Simulation summary

Pd3Te2 [Ibam], (010) surface, 21.9 Å film / r2SCAN+SOC / density of states within about 0.2 eV of the Fermi level 0.603 states/eV per atom
RhSb [Pnma], (001) surface, 15.8 Å film / LDA / density of states within about 0.2 eV of the Fermi level 0.430 states/eV per atom